Simulation summary

Within r2SCAN+rVV10, K5Te3 (I4/m) is found to have a mean Bader basin volume V_Bader of K of 23.5 Å^3 and a mean Bader basin volume V_Bader of Te of 59.5 Å^3. ZnGa5Al4 (No. 12) was studied in DFT-r2SCAN, where its mean Bader basin volume V_Bader of Zn equals 18.1 Å^3, its mean Bader basin volume V_Bader of Ga equals 21.0 Å^3 and its mean Bader basin volume V_Bader of Al equals 13.7 Å^3. Ca2AgAu3Ge4 (P-4m2) was studied in DFT-r2SCAN, where its mean Bader basin volume V_Bader of Ca equals 14.6 Å^3, its mean Bader basin volume V_Bader of Ag equals 20.1 Å^3, its mean Bader basin volume V_Bader of Au equals 26.0 Å^3 and its mean Bader basin volume V_Bader of Ge equals 19.6 Å^3. Cs2MnSiSe4 (No. 70) was studied in r2SCAN+rVV10, where its mean Bader basin volume V_Bader of Cs equals 40.4 Å^3, its mean Bader basin volume V_Bader of Mn equals 15.0 Å^3, its mean Bader basin volume V_Bader of Si equals 8.3 Å^3 and its mean Bader basin volume V_Bader of Se equals 40.7 Å^3. Within DFT-r2SCAN, MgSe2 (No. 166) is found to have a mean Bader basin volume V_Bader of Mg of 6.3 Å^3 and a mean Bader basin volume V_Bader of Se of 34.1 Å^3. Within DFT-r2SCAN, Y2CrIr3 (No. 166) is found to have a mean Bader basin volume V_Bader of Y of 14.1 Å^3, a mean Bader basin volume V_Bader of Cr of 11.8 Å^3 and a mean Bader basin volume V_Bader of Ir of 22.1 Å^3. LaTe2 (Immm) was studied in r2SCAN+rVV10, where its mean Bader basin volume V_Bader of La equals 23.0 Å^3 and its mean Bader basin volume V_Bader of Te equals 41.5 Å^3. Within DFT-r2SCAN, Fe2TiSb (No. 225) is found to have a mean Bader basin volume V_Bader of Fe of 13.2 Å^3, a mean Bader basin volume V_Bader of Ti of 9.9 Å^3 and a mean Bader basin volume V_Bader of Sb of 19.3 Å^3. Within r2SCAN+rVV10, Rb3Ge2Br7 (P21/c) is found to have a mean Bader basin volume V_Bader of Rb of 27.9 Å^3, a mean Bader basin volume V_Bader of Ge of 20.4 Å^3 and a mean Bader basin volume V_Bader of Br of 39.1 Å^3. Mn2WSi (No. 123) was studied in DFT-r2SCAN, where its mean Bader basin volume V_Bader of Mn equals 10.8 Å^3, its mean Bader basin volume V_Bader of W equals 14.1 Å^3 and its mean Bader basin volume V_Bader of Si equals 12.3 Å^3. Be2BrCl3 (Cm) was studied in r2SCAN+rVV10, where its mean Bader basin volume V_Bader of Be equals 1.9 Å^3, its mean Bader basin volume V_Bader of Br equals 37.5 Å^3 and its mean Bader basin volume V_Bader of Cl equals 32.2 Å^3. Within DFT-r2SCAN, NdRh3Si2 (P6/mmm) is found to have a mean Bader basin volume V_Bader of Nd of 18.6 Å^3, a mean Bader basin volume V_Bader of Rh of 18.5 Å^3 and a mean Bader basin volume V_Bader of Si of 11.8 Å^3. Ca2AuZn4Ge3 (No. 115) was studied in DFT-r2SCAN, where its mean Bader basin volume V_Bader of Ca equals 14.3 Å^3, its mean Bader basin volume V_Bader of Au equals 25.2 Å^3, its mean Bader basin volume V_Bader of Zn equals 16.1 Å^3 and its mean Bader basin volume V_Bader of Ge equals 23.9 Å^3. Ti3TcZn2 (No. 123) was studied in DFT-r2SCAN, where its mean Bader basin volume V_Bader of Ti equals 11.0 Å^3, its mean Bader basin volume V_Bader of Tc equals 21.1 Å^3 and its mean Bader basin volume V_Bader of Zn equals 18.5 Å^3. Within DFT-r2SCAN, AgMnO4 (P21/c) is found to have a mean Bader basin volume V_Bader of Ag of 16.1 Å^3, a mean Bader basin volume V_Bader of Mn of 7.2 Å^3 and a mean Bader basin volume V_Bader of O of 14.4 Å^3. Within DFT-r2SCAN, HfMnCo4 (No. 216) is found to have a mean Bader basin volume V_Bader of Hf of 13.0 Å^3, a mean Bader basin volume V_Bader of Mn of 12.5 Å^3 and a mean Bader basin volume V_Bader of Co of 12.9 Å^3.